DFT results

When a Ga atom (bonded to 4 O at 1.83 to 1.86 Å) (the higher in coupling of 2 such) in amorphous-phase InGaZnO₄ (no defects, quench #8) is calculated with r2SCAN with semicore states (remark: such values missed their lab check; a learned potential made the glass), the quadrupole coupling C_Q of ⁷¹Ga is 16.2 MHz.